* orthorhombic Al2CaS2Se2 [Cccm, #66]: DFT (r2SCAN) mean atoms-in-molecules (AIM) charge on Ca 1.58 e, mean atoms-in-molecules (AIM) charge on Al 2.30 e, mean atoms-in-molecules (AIM) charge on Se -1.51 e, mean atoms-in-molecules (AIM) charge on S -1.58 e
* La6GeBi2Te3 [C2/m]: r2SCAN+rVV10 C44 61.2 GPa, C55 25.8 GPa, C66 21.7 GPa, C15 18.3 GPa, C25 -9.2 GPa, C35 -6.7 GPa
* YRhBN [P4/nmm]: DFT (r2SCAN) absorption cross section per unit volume of a small sphere in water from 400 to 700 nm 18 μm²/μm³, absorption cross section per unit volume of a small sphere in water from 700 to 1350 nm 8.6 μm²/μm³
* Rh2PtCu [I-4m2]: DFT (r2SCAN) density of states at the Fermi energy including spin-orbit interaction 0.74 per eV per atom, E_coh with spin-orbit coupling 4.94 eV per atom
* tetragonal AgBaPdSn2 [P4/nmm, #129]: DFT (r2SCAN) product of resistivity and electron mean free path along the least favourable axis 26.3 ×10⁻¹⁶ Ω m²
* rhombohedral FSiSr [R-3m, #166]: DFT (r2SCAN) mean atomic volume 21 A^3/atom
* Y2Te [Pnma]: r2SCAN+rVV10 total m_s (with SOC) 0.50 μB per formula unit
* monoclinic Ba3CeN6Th2 [C2/m, #12]: DFT (r2SCAN) DOS effective mass m_d* of the conduction band 1.1 m0, N_C (300 K) 2.8e+19 cm^-3, energy separation to the next conduction band 0.61 eV, hole effective mass 0.70 m0, hole DOS effective mass 2.2 m0, N_V (300 K) 8.1e+19 cm^-3
* monoclinic InMg3Rh [C2/m, #12]: DFT (r2SCAN) electric field gradient V_zz at Rh 2.97 ×10²¹ V/m², asymmetry parameter of the electric field gradient at Rh 0.80, electric field gradient V_zz at In -10.7 ×10²¹ V/m², asymmetry parameter of the electric field gradient at In 0.45, magnitude of e²qQ/h at the In site 199 MHz, position of the highest-frequency peak in the indium NQR spectrum 32.6 MHz
* orthorhombic CsEu2I6K [Amm2, #38]: r2SCAN+rVV10 magnitude of e²qQ/h at the K site 1.24 MHz, position of the highest-frequency peak in the potassium NQR spectrum 0.620 MHz, electric field gradient V_zz at Eu 1.83 ×10²¹ V/m², asymmetry parameter of the electric field gradient at Eu 0.66, magnitude of e²qQ/h at the Eu site 40.0 MHz, position of the highest-frequency peak in the europium NQR spectrum 11.2 MHz
* orthorhombic Ag6La5Y [Cmmm, #65]: DFT (r2SCAN) G 18.5 GPa, tensile modulus 50.0 GPa, Poisson's ratio σ 0.35, D_calc 7.30 g/cm^3, incompressibility K 56.8 GPa, universal elastic anisotropy index 0.36
* monoclinic BrClINbO [C2, #5]: r2SCAN+rVV10 Nb 4d orbital occupancy per atom 3.0, barycentre of the filled part of the Nb 4d band referenced to the valence band edge E_v -3.68 eV, O 2p orbital occupancy per atom 4.7, barycentre of the filled part of the O 2p band referenced to the valence band edge E_v -3.79 eV, I 5p orbital occupancy per atom 5.1, barycentre of the filled part of the I 5p band referenced to the valence band edge E_v -1.37 eV
* monoclinic NiPt [C2/m, #12]: DFT (r2SCAN) mean atomic volume 13 A^3/atom
* triclinic C24H36N2NiO8 [P1, #1]: r2SCAN+rVV10 C 2p orbital occupancy per atom 2.8, barycentre of the filled part of the C 2p band referenced to the valence band edge E_v -5.37 eV, O 2p orbital occupancy per atom 4.8, barycentre of the filled part of the O 2p band referenced to the valence band edge E_v -4.46 eV
* monoclinic C2H9Cl2N5 [P2_1/c, #14]: r2SCAN+rVV10 shifted to the HSE06 gap principal index of refraction at λ = 589 nm with vibration direction 27° from c 1.61, refractive index n along [010] at λ = 589 nm 1.79, refractive index at 589 nm in a direction 34° from the a axis 1.81
* CrB-type CaSi: DFT (r2SCAN) electric field gradient V_zz at Ca -0.81 ×10²¹ V/m², asymmetry parameter of the electric field gradient at Ca 0.21, magnitude of e²qQ/h at the Ca site 0.803 MHz, position of the highest-frequency peak in the calcium NQR spectrum 0.171 MHz, electric field gradient V_zz at Si -3.05 ×10²¹ V/m², asymmetry parameter of the electric field gradient at Si 0.93